Br2 Cs2 I4 Pd1 [Imm2] was studied in r2SCAN+rVV10, where its me* equals 0.19 m_0.
Al2 Ge1 O6 Zn1 [R3] was studied in r²SCAN, where its me* equals 0.36 m_0.
Within r²SCAN, Ba2HfPoO6 [Fm-3m] is found to have a me* of 1.04 m_0.
Within r²SCAN, Bi1 S1 Sb1 Te2 [R3m] is found to have a me* of 0.13 m_0.